r2SCAN+rVV10 predicts that Cs2CeNdS4 [P-3m1] has a Ce local moment (Nd 4f moments not included) of 0.99 μ_B.